Computed values

With MACE-MPA-0 (machine-learned potential), we obtain for As substituting for Pt in fluorite-type PtAl2 (Fm-3m) (1 in 16) an energy of substitution of 1.7 eV.